| crystal | case | theory | remark | result |
|---|---|---|---|---|
| gaseous CrCp | name: (cyclopentadienyl)chromium | ωB97M-V//ωB97X-D3(BJ) | - | AEA 0.79 eV |
| gaseous MgCp(tBu) | name: (tert-butyl)(cyclopentadienyl)magnesium | r2SCAN-D4//ωB97X-D3(BJ) | not checked against measurements; the ion is at best metastable | AEA 0.17 eV; VDE (anion) 0.63 eV |
| gaseous CuO2 | name: copper dioxide | CCSD(T)//ωB97X-D3(BJ) | a ground state's spin is unsure | AEA 3.54 eV |
| gaseous AlMe2(hmds) | name: (bis(trimethylsilyl)amido)dimethylaluminium | ωB97M-V//ωB97X-D3(BJ) | not checked against measurements; the ion is at best metastable | AEA -0.15 eV; VDE (anion) 0.95 eV |
| gaseous Ta(CH2SiMe3)Cl3 | name: trichloro(trimethylsilylmethyl)tantalum | ωB97M-V//ωB97X-D3(BJ) | not checked against measurements; a ground state's spin is unsure | AEA 1.52 eV |
| gaseous Fe(chd)(CO)3 | name: tricarbonyl(1,3-cyclohexadiene)iron | B2GP-PLYP-D3(BJ)//ωB97X-D3(BJ) | not checked against measurements; the double hybrid and the other functionals disagree; spin-contaminated | adiabatic EA (anion rearranges during geometry optimization) -0.78 eV; vertical detachment energy of the rearranged anion 1.61 eV |
| gaseous TiO | name: titanium monoxide | r2SCAN-D4//ωB97X-D3(BJ) | - | AEA 0.93 eV |
| gaseous Ge(OH)(iPr-amd) | name: (N,N'-diisopropylacetamidinato)(hydroxo)germanium | B2GP-PLYP-D3(BJ)//ωB97X-D3(BJ) | not checked against measurements; the ion is at best metastable; a dipole-bound anion wouldn't show in this basis | adiabatic EA (anion rearranges during geometry optimization) -0.07 eV |
| gaseous Cu(nacnac)(OH2) | name: aqua(N,N'-dimethyl-2,4-pentanediiminato)copper | B2GP-PLYP-D3(BJ)//ωB97X-D3(BJ) | not checked against measurements; the ion is at best metastable; a dipole-bound anion wouldn't show in this basis | electron affinity (adiabatic, anion in loosely held pieces) -0.11 eV |
| gaseous BCl3(NMe3) | name: trichloro(trimethylamine)boron | CCSD(T)//ωB97X-D3(BJ) | not checked against measurements; the ion is at best metastable; a dipole-bound anion wouldn't show in this basis | electron affinity (adiabatic, anion in loosely held pieces) -0.69 eV |
| gaseous RhO3 | name: rhodium trioxide | PBE0-D3(BJ)//ωB97X-D3(BJ) | the double hybrid and the other functionals disagree | AEA 3.71 eV |
| gaseous Sb(iPr)2 | name: diisopropylantimony | ωB97M-V//ωB97X-D3(BJ) | not checked against measurements | AEA 1.08 eV |
| gaseous Zr(SiMe3)(OMe)2 | name: dimethoxo(trimethylsilyl)zirconium | ωB97M-V//ωB97X-D3(BJ) | not checked against measurements; a ground state's spin is unsure | AEA 0.51 eV |
| gaseous In(Me-amd)2 | name: bis(N,N'-dimethylacetamidinato)indium | ωB97M-V//ωB97X-D3(BJ) | not checked against measurements | AEA 1.42 eV |
| gaseous SeMe(tBu) | name: (tert-butyl)(methyl)selenium | B2GP-PLYP-D3(BJ)//ωB97X-D3(BJ) | not checked against measurements; the ion is at best metastable | electron affinity (adiabatic, anion in loosely held pieces) -0.53 eV; VDE of the anion (dissociated into weakly bound fragments) 1.91 eV |
| gaseous MnH | name: manganese monohydride | B2GP-PLYP-D3(BJ)//ωB97X-D3(BJ) | this method's mean absolute error is over its lab check's limit; a ground state's spin is unsure | AEA 0.70 eV |